Calculated properties

non-SCC DFTB (tight binding) gives SiO2 (I41/amd) an energy relative to the C2 phase of 286.2 meV/atom.